DFT results

We ran r²SCAN on an O vacancy near the interface in ZrO2/SiO2/Si(001) (1.7 Å deep in a-SiO2 beyond interface no. 3 (second interface of SiO2 with ZrO2), site bound to 2 Si) (remark: one site in one model; one charge is only metastable; includes a wider rearrangement of the stack; not converged with the cell's size; the same calculation in HSE06 missed its lab check) and found that its transition level above valence band of Si (+2/0) is -0.21 eV.
When the complex formed by a H interstitial and Ga on the Sn site in tetragonal rutile SnO2 (charge state +1, total spin 1/2, approximate point group C1) is calculated with PBEsol on HSE06 geometries, the net spin on all the Ga atoms is 0.00 electrons, the net spin on all the H atoms is 0.00 electrons, the net spin on all the O atoms is 1.03 electrons and the net spin on all the Sn atoms is -0.03 electrons.